First-principles data

[r²SCAN] trigonal AlMn7Sc4 in P-3m1, -2% uniaxial strain along [11-20]: electronic density of states near the Fermi level (within about 0.4 eV) = 1.013 states/eV per atom, strain-induced change in total energy = 2.799 meV per atom, longitudinal stress in uniaxial tension (+) or compression (−) = -3.064 GPa
[GGA-PBEsol] tetragonal Bi2K3O9Ta in P4/mmm, on the lattice of K3TaNb2O9 (remark: doubtful): electronic density of states near the Fermi level (within about 0.4 eV) = 0.095 states/eV per atom
[GGA-PBE] TiAl2N3 in Pmmn: electronic density of states near the Fermi level (within about 0.4 eV) = 0.167 states/eV per atom
[optB88-vdW] monoclinic HgMgTe10 in C2/m, at 2 GPa: electronic density of states near the Fermi level (within about 0.4 eV) = 0.357 states/eV per atom
[r²SCAN] rhombohedral CuFe6Sn4 in R-3m: electronic density of states near the Fermi level (within about 0.4 eV) = 0.458 states/eV per atom, spin polarization P close to the Fermi level = -23.73 %, maximum spin magnetic moment on a single atom = 2.534 Bohr magnetons
[GGA-PBEsol] triclinic Au4Co in P-1: electronic density of states near the Fermi level (within about 0.4 eV) = 0.844 states/eV per atom, maximum spin magnetic moment on a single atom = 1.860 Bohr magnetons
[GGA-PBEsol] tetragonal Ba3O9TaTi2 in P4/mmm, -4.5% uniaxial strain along [100] (remark: doubtful): electronic density of states near the Fermi level (within about 0.4 eV) = 0.191 states/eV per atom
[GGA-PBEsol] Chevrel-phase Mo6Se8Tl: electronic density of states near the Fermi level (within about 0.4 eV) = 0.518 states/eV per atom
[DFT-LDA] Ba3Fe2O6 in I4/mmm (remark: doubtful): electronic density of states near the Fermi level (within about 0.4 eV) = 0.458 states/eV per atom
[GGA-PBE] monoclinic Mo3W in C2/m, Immm order: electronic density of states near the Fermi level (within about 0.4 eV) = 0.607 states/eV per atom, energy per atom referenced to the P2/m atomic arrangement = -1.483 meV per atom
[GGA-PBE] monoclinic HfN6Nb3Ti2 in C2/m, +2% uniaxial strain along [001], other dimensions held: electronic density of states near the Fermi level (within about 0.4 eV) = 0.432 states/eV per atom
[r2SCAN+SOC] tetragonal Bi3In5 in I4/mcm: electronic density of states near the Fermi level (within about 0.4 eV) = 0.412 states/eV per atom
[rev-vdW-DF2] trigonal Al2B4N5P in P3m1: electronic density of states near the Fermi level (within about 0.4 eV) = 0.190 states/eV per atom
[LAK] orthorhombic S8TiVW2 in Cmm2: electronic density of states near the Fermi level (within about 0.4 eV) = 0.485 states/eV per atom
[r²SCAN] MnFeNi6 in P4/mmm, -2.25% biaxial strain in the (110) plane: electronic density of states near the Fermi level (within about 0.4 eV) = 0.533 states/eV per atom, spin polarization P close to the Fermi level = -47.33 %, maximum spin magnetic moment on a single atom = 3.584 Bohr magnetons
[PW91] orthorhombic AgAuGa4 in Pmn2_1, +1.6% biaxial strain in the (010) plane: electronic density of states near the Fermi level (within about 0.4 eV) = 0.335 states/eV per atom
[GGA-PBE] cubic Hf3NbO8 in Pm-3m (remark: doubtful): electronic density of states near the Fermi level (within about 0.4 eV) = 0.330 states/eV per atom
[r2SCAN+SOC] ThCoGa4 in Cmcm, -1.5% uniaxial strain along [001] (remark: doubtful: the k-mesh, or the interpolation on it, may be too coarse): electronic density of states near the Fermi level (within about 0.4 eV) = 0.381 states/eV per atom
[GFN1-xTB (tight binding)] monoclinic MoNb3S5Se3 in Cm (remark: doubtful: it relaxed to a cell whose proportions differ from the given one's by over 8%): electronic density of states near the Fermi level (within about 0.4 eV) = 0.670 states/eV per atom
[GGA-PBE] AlB5P6 in Amm2, at 6 GPa: electronic density of states near the Fermi level (within about 0.4 eV) = 0.124 states/eV per atom
[GGA-PBEsol] SrCa2Pd3O6 in Cmmm: electronic density of states near the Fermi level (within about 0.4 eV) = 0.431 states/eV per atom
[r²SCAN] HfTi3Si8 in Amm2, +4.5% shear strain between [100] and [010]: electronic density of states near the Fermi level (within about 0.4 eV) = 0.262 states/eV per atom, strain-induced change in total energy = 12.93 meV per atom, shearing stress (τ) = 6.207 GPa
[LAK] hexagonal Co6MgP4 in P-6m2: electronic density of states near the Fermi level (within about 0.4 eV) = 0.569 states/eV per atom
[DFT-LDA] monoclinic Mo3S4Te4W in Pm, +0.5% biaxial strain in the (001) plane: electronic density of states near the Fermi level (within about 0.4 eV) = 0.361 states/eV per atom